Calculated properties

[r²SCAN on HSE06 geometries] diamond cubic Si [Fd-3m], As on Si's site next to Zn on Si's site, charge +1, spin 1, about C3v symmetry, nucleus: Si with 4 Si at 2.36 to 2.37 Å, 5.94 Å from the atom with the most spin, mean of 6 alike (remark: the ground state is unsure; probably depends on the cell's size): local spin population from Voronoi analysis = 0.030 electrons
[PBE0-D3(BJ)//ωB97X-D3(BJ)] reaction InCl2(NSi2H6)(g) → InCl2(g) + NSi2H6(g) (remark: not checked against measurements): bond dissociation energy D_0 = 3.05 eV